Simulation summary

| crystal | system | method | remark | shortest bond length Ru-Ru [Å] | longest bond length Ru-Ru [Å] | bond length Ru-N (to the adsorbate) [Å] |
|---|---|---|---|---|---|---|
| clean (0001) surface of ruthenium | surface Ru atom (bonded to 9 Ru, and to N of the adsorbate; 0.1 Å above the adsorbate-free surface's top heavy atom; one of 2 alike) beside intact adsorbed Sn(NMe2)4, surface coverage 0.99 nm⁻² | r2SCAN+rVV10 | partly dissociated, with a bond stretched by over 18%; at best metastable, as a reacted form is lower | 2.63 | 2.72 | 2.13 |